titanium molybdenum nitride TiMo3N4 (space group P3m1)
functional: SevenNet-l3i5 (machine-learned potential)
polycrystalline shear modulus in the Voigt-Reuss-Hill approximation: 95.70 GPa
VRH Young's modulus: 258.8 GPa
single-crystal elastic constant C11: 415.9 GPa
single-crystal elastic constant C12: 226.6 GPa
single-crystal elastic constant C13: 187.0 GPa
single-crystal elastic constant C33: 609.6 GPa